First-principles data

Hf1 S2 Se2 Zr1 (C2/m)
functional: optB88-vdW
calculated minimum direct band gap: 0.804 eV

F1 Li1 O3 S1 (C2/m)
functional: DFT (LDA)
calculated minimum direct band gap: 5.926 eV

Ge2 O6 Sn1 Zn1 (C2/c)
functional: HISS
calculated minimum direct band gap: 3.822 eV

Br1 Li1 O2 Po1(010) (P2_1/m), 6.1-Å-thick slab
functional: hybrid DFT (HSE06)
calculated minimum direct band gap: 4.008 eV

Ac2 Br2 Si1 (P-3m1), 2D sheet, 3-layer slab
functional: rev-vdW-DF2
calculated minimum direct band gap: 0.418 eV

As1 P1 Sr2 Zn1(110) (Cmc2_1), 4.1-Å-thick slab
functional: r2SCAN+D3(BJ)-ATM
calculated minimum direct band gap: 1.417 eV

MgHg2Te3 (Cc), (010) surface, 13.7 Å film
functional: DFT-PBEsol
calculated minimum direct band gap: 0.834 eV

orthorhombic TlBr, 2D sheet, 1-layer
functional: hybrid DFT (HSE06)
calculated minimum direct band gap: 3.857 eV
lab value: bulk TlBr (CsCl structure, Pm-3m): smallest direct gap 3.02 eV (4.2 K, X6+ to X6-)

Be1 Hg5 Te6 (Cm)
functional: hybrid DFT (HSE06)
calculated minimum direct band gap: 0.453 eV

In2 N3 Sc1(010) (Immm), 7.0-Å-thick slab
functional: r2SCAN+rVV10+SOC
calculated minimum direct band gap: 0.925 eV

Bi1 Ca1 Mg2 P1(11-20) (P3m1), 4.5-Å-thick slab
functional: r2SCAN+D4
calculated minimum direct band gap: 1.640 eV

Ge1 Hg1 S1(11-20) (P3m1), 8.9-Å-thick slab
functional: hybrid DFT (HSE06)
calculated minimum direct band gap: 1.514 eV

N3 Sc2 Y1 (Pmmn)
functional: HISS
calculated minimum direct band gap: 1.512 eV

InGaSe3 (P21/m)
functional: HSE06+D3(BJ)
calculated minimum direct band gap: 1.429 eV
directionally averaged hole effective mass (harmonic mean): 0.571 m0

Cd4 Hg1 S4 Te1 (Imm2)
functional: HISS
calculated minimum direct band gap: 1.439 eV

As1 Cu1 S1 Si1(11-20) (R3m), 7.5-Å-thick slab
functional: HISS
calculated minimum direct band gap: 1.797 eV

Cl4 Sr1(100) (P-1), 20.3-Å-thick slab
functional: DFT (r2SCAN)
calculated minimum direct band gap: 2.797 eV

Li3 O4 Sb1(110) (P2/c), 7.6-Å-thick slab
functional: PBEsol+D3(BJ)
calculated minimum direct band gap: 1.789 eV

As2 B1 In3 Sb2(010) (Cm), 8.4-Å-thick slab
functional: HISS+SOC
calculated minimum direct band gap: 1.645 eV

Mo1 Se4 Zr1 (Cm), 2D sheet, 2-layer slab
functional: HSE03
calculated minimum direct band gap: 0.626 eV

Ba1 Pt1 Te1(11-20) (P6_3/mmc), 6.9-Å-thick slab
functional: HSE12
calculated minimum direct band gap: 1.303 eV

Au1 Ba2 P1(110) (Fm-3m), 13.8-Å-thick slab
functional: HSE03
calculated minimum direct band gap: 0.927 eV

Ag1 Cl3 Mg1(11-20) (R-3), 13.0-Å-thick slab
functional: HSEsol
calculated minimum direct band gap: 4.240 eV

S3 Sc2(100) (Fddd), 3.7-Å-thick slab
functional: hybrid DFT (HSE06)
calculated minimum direct band gap: 2.900 eV
lab value: bulk S3 Sc2 (Fddd): band gap 2.78 eV